When TiTe (Pnma) is calculated with HSE06, the density of states within about 0.4 eV of the Fermi energy is 0.362 states/eV per atom.